formula	symmetry	case	functional	remark	elastic modulus C11 [GPa]	elastic modulus C12 [GPa]	elastic modulus C44 [GPa]
cubic NiPt	No. 221	1.5 GPa	SevenNet-0 (machine-learned potential)	-	177.2	235.8	77.62
body-centered cubic metallic lead	-	-	PBEsol+D3(BJ)	doubtful: the cell is unstable against strain in DFT	41.10	63.16	26.59